DFT results

As1 I1 Sr2 (R3̄m) was studied in r2SCAN, where its volume per atom equals 36.2 A^3/atom.
Within r2SCAN+rVV10, Ga1 Rh1 Sb3 Y1 (P3̄m1) is found to have a volume per atom of 24.3 A^3/atom.